{"formula": "RbCuF3 (rubidium copper trifluoride)", "sg": "P4/mbm", "xc": "r2SCAN", "conduction-band effective mass [mₑ]": 3.40}
{"formula": "RuPdO4", "sg": "P2_1/c", "xc": "r2SCAN", "conduction-band effective mass [mₑ]": 2.00}
{"formula": "BiLiK2", "sg": "Cmcm", "xc": "r²SCAN+rVV10", "conduction-band effective mass [mₑ]": 0.15}
{"formula": "ZnCdKBr5", "sg": "C2/c", "xc": "r²SCAN+rVV10", "conduction-band effective mass [mₑ]": 0.39}
{"formula": "Tb2CoS2O14Te2", "sg": "P-1", "xc": "r²SCAN+U", "conduction-band effective mass [mₑ]": 42.00}
{"formula": "tellurantimony (antimony tritelluride)", "xc": "r²SCAN+rVV10", "conduction-band effective mass [mₑ]": 0.15}
{"formula": "β-cesium monoantimonide", "sg": "P2_1/c", "xc": "r²SCAN+rVV10", "conduction-band effective mass [mₑ]": 0.60}
{"formula": "Zn3(AsO4)2 (trizinc diarsenate)", "sg": "P2_1/c", "xc": "r2SCAN", "conduction-band effective mass [mₑ]": 0.34}
{"formula": "C24H12I4N2", "sg": "P-1", "xc": "r²SCAN+rVV10", "conduction-band effective mass [mₑ]": 5.90}
{"formula": "CoV3O8", "sg": "P1", "xc": "r²SCAN+U", "conduction-band effective mass [mₑ]": 13.00}
{"formula": "TiCaTlCl6", "sg": "C2/c", "xc": "r²SCAN+U+rVV10", "conduction-band effective mass [mₑ]": 6.50}
{"formula": "CaSb10O10S6", "sg": "C2/c", "xc": "r2SCAN", "conduction-band effective mass [mₑ]": 2.10}
{"formula": "CeCaLi2Te4", "sg": "P2/m", "xc": "r²SCAN+rVV10", "conduction-band effective mass [mₑ]": 42.00}
{"formula": "CdSeO3 (cadmium selenite)", "sg": "Pnma", "xc": "r2SCAN", "conduction-band effective mass [mₑ]": 0.87}
{"formula": "NaP4N7", "sg": "C2/c", "xc": "r2SCAN", "conduction-band effective mass [mₑ]": 1.00}
{"formula": "CaAlB3O7", "sg": "Cmme", "xc": "r2SCAN", "conduction-band effective mass [mₑ]": 0.97}
{"formula": "SnMnSr2Se5", "sg": "Cmc2_1", "xc": "r²SCAN+rVV10", "conduction-band effective mass [mₑ]": 0.24}
{"formula": "FeK4P2S8", "sg": "P-1", "xc": "r²SCAN+rVV10", "conduction-band effective mass [mₑ]": 3.70}
{"formula": "C10H8O2", "sg": "P-1", "xc": "r²SCAN+rVV10", "conduction-band effective mass [mₑ]": 4.60}
{"formula": "Ga2RbCsH8", "sg": "R-3m", "xc": "r2SCAN", "conduction-band effective mass [mₑ]": 0.61}
{"formula": "PaPdRbS3", "sg": "Cmcm", "xc": "r²SCAN+rVV10", "conduction-band effective mass [mₑ]": 10.00}
{"formula": "AlGaZnTe2Se2", "sg": "C2", "xc": "r²SCAN+rVV10", "conduction-band effective mass [mₑ]": 0.35}
{"formula": "HfHTeCl", "sg": "R3m", "xc": "r²SCAN+rVV10", "conduction-band effective mass [mₑ]": 0.74}
{"formula": "Rb2ThS4H2", "sg": "C2/m", "xc": "r²SCAN+rVV10", "conduction-band effective mass [mₑ]": 0.99}
{"formula": "NaRbGe2As2", "sg": "P3m1", "xc": "r²SCAN+rVV10", "conduction-band effective mass [mₑ]": 0.28}
{"formula": "FeP4O11", "sg": "P21/c", "xc": "r²SCAN+U", "conduction-band effective mass [mₑ]": 0.69}
{"formula": "C18H20N4O4", "sg": "P1", "xc": "r²SCAN+rVV10", "conduction-band effective mass [mₑ]": 9.40}
{"formula": "HgCuRa2O4", "sg": "P4/mmm", "xc": "r2SCAN", "conduction-band effective mass [mₑ]": 0.89}
{"formula": "C18H6F18N2", "sg": "P-1", "xc": "r²SCAN+rVV10", "conduction-band effective mass [mₑ]": 3.80}
{"formula": "AuInSnS3", "sg": "Cmcm", "xc": "r2SCAN", "conduction-band effective mass [mₑ]": 0.49}
{"formula": "HgLaCsTe3", "sg": "Cmcm", "xc": "r²SCAN+rVV10", "conduction-band effective mass [mₑ]": 0.30}
{"formula": "CrCsF6", "sg": "R-3m", "xc": "r²SCAN+U", "conduction-band effective mass [mₑ]": 18.00}